Calculated properties

- HfSiO4 [I41/amd], F on O's site next to P on Si's site, charge +1, spin 1/2, about Cs symmetry, nucleus: O with 1 P at 1.54 Å and 2 Hf at 2.20 to 2.41 Å, 1.54 Å from the atom with the most spin, mean of 2 alike: HSE06 (remark: this charge is never the stable one) principal ¹⁷O hyperfine value (smallest in size) -19.6 MHz, principal ¹⁷O hyperfine value (middle in size) -20.2 MHz, principal ¹⁷O hyperfine value (largest in size) -68.1 MHz, core-polarization part of the isotropic ¹⁷O hyperfine coupling 12.6 MHz
- corundum (Al$_{2}$O$_{3}$), Ge$_{Al}$-Zr$_{Al}$, charge +1, spin 1/2, about C3 symmetry, nucleus: O with 4 Al at 1.86 to 1.98 Å, 4.89 Å from the atom with the most spin, mean of 3 alike: HSE06 (remark: this charge is never the stable one) principal ¹⁷O hyperfine value (smallest in size) -2.55 MHz, principal ¹⁷O hyperfine value (middle in size) -2.59 MHz, principal ¹⁷O hyperfine value (largest in size) -5.17 MHz, core-polarization part of the isotropic ¹⁷O hyperfine coupling 0.57 MHz
- HfO$_{4}$Zr [Pc], Al$_{Zr}$-Al$_{Zr}$, polar orthorhombic phase, Hf and Zr in alternate (001) planes, charge -1, spin 1/2, about C1 symmetry, nucleus: O with 1 Al at 1.86 Å, 1 Hf at 2.14 Å and 1 Zr at 2.29 Å, 2.85 Å from the atom with the most spin: HSE06 (remark: this charge is never the stable one) principal ¹⁷O hyperfine value (smallest in size) -0.52 MHz, principal ¹⁷O hyperfine value (middle in size) -0.64 MHz, principal ¹⁷O hyperfine value (largest in size) -17.8 MHz, core-polarization part of the isotropic ¹⁷O hyperfine coupling 4.69 MHz
- beta-Ga$_{2}$O$_{3}$, point defect Re$_{Ga}$, charge +2, spin 1, on the Ga site with 6 O at a mean 2.00 Å, about C1 symmetry, nucleus: O with 2 Ga at 1.87 to 2.01 Å and 1 Re at 1.98 Å, 1.98 Å from the atom with the most spin: HSE06 principal ¹⁷O hyperfine value (smallest in size) -3.44 MHz, principal ¹⁷O hyperfine value (middle in size) 6.40 MHz, principal ¹⁷O hyperfine value (largest in size) -17.3 MHz, core-polarization part of the isotropic ¹⁷O hyperfine coupling 6.92 MHz
- monoclinic O$_{2}$Zr [P2$_{1}$/c], point defect W$_{Zr}$, charge -1, spin 3/2, about C1 symmetry, nucleus: O with 3 Zr at 2.13 to 2.28 Å and 1 W at 2.20 Å, 2.2 Å from the atom with the most spin: HSE06 principal ¹⁷O hyperfine value (smallest in size) 0.50 MHz, principal ¹⁷O hyperfine value (middle in size) -3.68 MHz, principal ¹⁷O hyperfine value (largest in size) -4.69 MHz, core-polarization part of the isotropic ¹⁷O hyperfine coupling 1.13 MHz
- monoclinic HfO$_{2}$ [P2$_{1}$/c], Sn$_{Hf}$-Cu$_{i}$, charge 0, spin 1/2, about C1 symmetry, nucleus: O with 2 Hf at 2.02 to 2.10 Å and 1 Sn at 2.15 Å, 2.15 Å from the atom with the most spin: HSE06 (remark: this charge is never the stable one) principal ¹⁷O hyperfine value (smallest in size) -72.3 MHz, principal ¹⁷O hyperfine value (middle in size) -72.5 MHz, principal ¹⁷O hyperfine value (largest in size) -109 MHz, core-polarization part of the isotropic ¹⁷O hyperfine coupling 9.13 MHz